Simulation summary

1. CrIr2Te4 [C2/m, monoclinic]: PBEsol mean distance d_avg of the 7 nearest atoms from the Ir site 2.691 angstrom